First-principles data

We ran MS-B86bl on Ca₃Zn₂As₄ in C2/m, #12 and found that its density of states within about 0.2 eV of the Fermi level is 0.111 states/eV per atom.

We ran AM05 on HfZr₃Sb₂P₂ (112̄0) in P3m1, #156 (9.5 Å slab) and found that its density of states within about 0.2 eV of the Fermi level is 0.444 states/eV per atom.

When Co₂SnGe (001) in P2₁/c, #14 (10.7 Å slab) is calculated with GGA-PBEsol, the density of states within about 0.2 eV of the Fermi level is 0.860 states/eV per atom, the spin polarisation near the Fermi level is -20.99 % and the largest spin moment on one atom is 1.076 μB.

When Ti₂AlO₅ (001) in Cmcm, #63 (19.3 Å slab) is calculated with HSE, the density of states within about 0.2 eV of the Fermi level is 0.335 states/eV per atom.

When V₇Fe₆ (101̄1) in R3̄m, #166 (8.0 Å slab) is calculated with GGA-PBEsol (remark: doubtful), the density of states within about 0.2 eV of the Fermi level is 1.424 states/eV per atom, the spin polarisation near the Fermi level is -1.07 % and the largest spin moment on one atom is 2.385 μB.

We ran OFR2 on the (001) surface of Au2Ag3In2 in C2/m (13.1 Å film) (remark: doubtful) and found that its density of states within about 0.2 eV of the Fermi level is 0.386 states/eV per atom.

When PdAu₃ in P6₃/mmc, #194 is calculated with GGA-PBEsol, the density of states within about 0.2 eV of the Fermi level is 0.316 states/eV per atom.

We ran LDA on MgAuIn (110) in F4̄3m, #216 (9.1 Å slab) and found that its density of states within about 0.2 eV of the Fermi level is 0.382 states/eV per atom.

When a (10-10) film of Hf₂Co₃Ge (~9 Å thick, indexed on the ordered crystal's axes, outermost Co replaced by Cu) is calculated with HISS, the density of states within about 0.2 eV of the Fermi level is 0.424 states/eV per atom.

We ran GGA-PBEsol on LaZnGa₃ (001) in P2₁/m, #11 (11.4 Å slab) and found that its density of states within about 0.2 eV of the Fermi level is 0.409 states/eV per atom.

We ran WC on VMo₄ (001) in C2/m, #12 (5.3 Å slab) and found that its density of states within about 0.2 eV of the Fermi level is 0.992 states/eV per atom.

When WNi₄ (101) in I4/m, #87 (11.9 Å slab) is calculated with HISS, the density of states within about 0.2 eV of the Fermi level is 0.438 states/eV per atom.

When a (001) film of Hf₂Zn₃ (around 8 angstroms thick, outermost zinc swapped out for indium) is calculated with GGA-PBEsol, the density of states within about 0.2 eV of the Fermi level is 0.685 states/eV per atom.

When Co₂Al₃ (001) in I4/mmm, #139 (14.1 Å slab) is calculated with r²SCAN, the density of states within about 0.2 eV of the Fermi level is 0.247 states/eV per atom, the spin polarisation near the Fermi level is 53.59 % and the largest spin moment on one atom is 0.824 μB.

We ran optB86b-vdW on Ag₂TeS (110) in Cmc2₁, #36 (12.2 Å slab) and found that its density of states within about 0.2 eV of the Fermi level is 0.145 states/eV per atom.

When a (101) film of TaAu (about 12 Å thick ({111} on the underlying cubic axes), with Nb for the outermost Ta) is calculated with LDA, the density of states within about 0.2 eV of the Fermi level is 0.796 states/eV per atom.

When the (100) surface of FeRhNi2 in I4/mmm (5.3 Å film) is calculated with HSE, the density of states within about 0.2 eV of the Fermi level is 0.288 states/eV per atom, the spin polarisation near the Fermi level is -13.71 % and the largest spin moment on one atom is 3.498 μB.

When Sc₅SiS₄ in I4/m, #87 is calculated with HSE, the density of states within about 0.2 eV of the Fermi level is 0.356 states/eV per atom.

When YRhPdZn (110) in F4̄3m, #216 (6.8 Å slab) is calculated with optB86b-vdW (remark: doubtful), the density of states within about 0.2 eV of the Fermi level is 0.513 states/eV per atom.

We ran r²SCAN on TaW₅ (100) in C2/m, #12 (14.3 Å slab) (remark: doubtful) and found that its density of states within about 0.2 eV of the Fermi level is 0.614 states/eV per atom.

We ran HISS on IrCo₂NiGa₄ (112̄0) in R3̄m, #166 (10.3 Å slab) and found that its density of states within about 0.2 eV of the Fermi level is 0.236 states/eV per atom, its spin polarisation near the Fermi level is -0.04 % and its largest spin moment on one atom is 1.890 μB.

When NiHfAs₂ (001) in Pnma, #62 (19.4 Å slab) is calculated with r²SCAN, the density of states within about 0.2 eV of the Fermi level is 0.498 states/eV per atom.

When a (100) film of Pt₈Al (approximately 8 Å thick, {110} in cubic notation) is calculated with rev-vdW-DF2, the density of states within about 0.2 eV of the Fermi level is 1.238 states/eV per atom.

We ran LDA on a sheet of NbMoSe4 in C2/m (3 layers) and found that its density of states within about 0.2 eV of the Fermi level is 0.631 states/eV per atom.